DFT results

[r2SCAN] ZrIrIn5 in P4/mmm: mean Zr Bader volume = 17.5 Å^3, mean Ir Bader volume = 23.9 Å^3, mean In Bader volume = 22.3 Å^3
[r²SCAN+rVV10] Ca2CoIr in R3m: shear elastic modulus = 18.5 GPa, Young's modulus of elasticity = 48.2 GPa, lateral contraction ratio ν = 0.30, density = 5.20 g/cc, bulk modulus −V(∂P/∂V) = 32.3 GPa, AU = 4.6
[r²SCAN+U] RbCr(C2O4)2·2H2O in C2/m, no. 12: C44 = 11.7 GPa, C55 = 14.7 GPa, C66 = 10.1 GPa, C15 = -6.6 GPa, C25 = 4.7 GPa, C35 = -14.3 GPa
[r2SCAN] Na6S2O8IF in Fm-3m, no. 225: mean Bader charge on sodium atoms = 0.89 e, mean Bader charge on sulfur atoms = 4.06 e, mean Bader charge on iodine atoms = -0.79 e, mean Bader charge on oxygen atoms = -1.47 e, mean Bader charge on fluorine atoms = -0.87 e
[r2SCAN] AlSc2Ge2 in C2/m, no. 12: density of states at the Fermi energy = 0.33 per eV per atom
[r²SCAN+rVV10] SnRaF4 in P4/nmm, no. 129: formation enthalpy = -3.35 eV atom⁻¹
[r²SCAN+rVV10] C26H26Br2CuN6O2S2 in P-1, no. 2: valence band effective density of states Nv at 300 K = 3.5e+20 per cm³, ΔE to next VB (same spin) = 0.22 eV, splitting between the highest spin-up and highest spin-down valence states = 0.01 eV
[r2SCAN] PaCoON in P4/mmm, no. 123: unscreened plasma frequency = 3.08 eV, vF,rms = 2.94 ×10⁵ m/s, electrical resistivity times electron MFP = 16.0 ×10⁻¹⁶ Ω m², ħω_p,min = 2.44 eV, max. plasma freq. = 3.36 eV, resistivity–mean free path product along the best axis = 13.7 ×10⁻¹⁶ Ω m²